First-principles data

| Compound | Symmetry | System | Theory | Surface energy [J/m²] |
|---|---|---|---|---|
| TlAuS | P42/nmc | (001) surface | r²SCAN | 0.19 |
| Sc2ReAl | Fm-3m | (311) surface | r²SCAN | 1.88 |